Cs3TlV2O6F2 (space group P-3m1, no. 164) by BEEF-vdW -> magnetic moment 0.00 μB/atom
Cu2ZrGa (space group Fm-3m, no. 225) by DFT (PBE) -> magnetic moment 0.00 μB/atom
3R-LaCuO2 by r2SCAN meta-GGA -> magnetic moment 0.00 μB/atom
MgZnO2 (space group I4_1/amd, no. 141) by r2SCAN meta-GGA -> magnetic moment 0.00 μB/atom